Task: estimate the r2SCAN result for the (1 0 0) surface of SrIrPdGa$_{2}$ (P4/nmm, #129) (6.5 Å thin film).
Answer: surface energy 1.09 J/m²

Task: estimate the PBEsol result for V$_{\mathrm{Fe}}$[0] in Cr$_{2}$FeRhN (P4/mmm, #123) (30-atom supercell) (remark: doubtful).
Answer: mean outward shift of the defect site's first shell of neighbours -0.168 Å and largest shift of a host atom 0.168 Å

Task: estimate the PBEsol+DMFT result for Sb$_{\mathrm{Se}}$ in CsCrSe$_{2}$ (R$\bar{3}$m, #166) (1 out of 14).
Answer: largest lasting moment of a d shell in the paramagnet 3.506 μB and largest instantaneous moment of a d shell 3.691 μB

Task: estimate the B3LYP result for Cu$_{2}$ZnSiS$_{2}$Se$_{2}$ (P1, #1).
Answer: calculated band gap 2.39 eV

Task: estimate the r2SCAN result for P substituting for Se in Co3Se4 (I41/amd) (1 in 16).
Answer: substitution energy 0.38 eV

Task: estimate the LDA result for the (1 0 0) surface of Ti$_{2}$Cu$_{3}$Al (Cmmm, #65) (8.3 Å thin film) (remark: doubtful: it includes the strain energy of another functional's geometry).
Answer: surface energy 1.99 J/m²

Q: What does PBEsol+DMFT give for the (110) surface of Co2NiGa3 (P4/mmm) (7.9 Å film)?
A: The largest lasting moment of a d shell in the paramagnet is 0.529 μB, the largest instantaneous moment of a d shell is 1.483 μB and the mass enhancement of the quasiparticles is 1.696.

Task: estimate the HSE06 result for Au3Ag2 (I4/mmm).
Answer: calculated band gap 0.00 eV

Q: What does vdW-DF-cx give for the (001) surface of NbCoSi (P4/nmm) (6.2 Å film) (remark: doubtful: it includes the strain energy of another functional's geometry)?
A: The surface energy is 2.72 J/m².

Task: estimate the HSE06 result for the (1 0 1) surface of Hf$_{5}$Fe$_{4}$Pd (P4/mmm, #123) (12.1 Å thin film) (remark: doubtful: it includes the strain energy of another functional's geometry).
Answer: surface energy 2.82 J/m²

Q: What does HISS give for RuCo$_{2}$Ni$_{3}$Al$_{6}$ (Pmm2, #25)?
A: The magnetic moment is 0.16 μB per atom.

Q: What does TM give for the (0 1 0) surface of Sc$_{3}$BiS$_{6}$ (P2$_{1}$/m, #11) (3.8 Å thin film)?
A: The ionization energy is 6.31 eV.

Q: What does PBEsol give for Ni$_{6}$In$_{2}$SnSb (P$\bar{6}$m2, #187)?
A: The formation energy is -0.15 eV per atom.

Task: estimate the vdW-DF2 result for the (1 0 0) surface of CoPt$_{8}$ (I4/mmm, #139) (4.1 Å thin film) (remark: doubtful: it includes the strain energy of another functional's geometry).
Answer: surface energy 1.27 J/m²

Q: What does LDA give for a neutral Mg vacancy in MgZn5O6 (P-4m2) (48-atom cell)?
A: The calculated widest gap near the Fermi level is 1.005 eV and the calculated gap between filled and empty levels is 0.000 eV.

Task: estimate the LDA result for a (001) film of Al5Se8 (about 10 Å thick).
Answer: work function 5.92 eV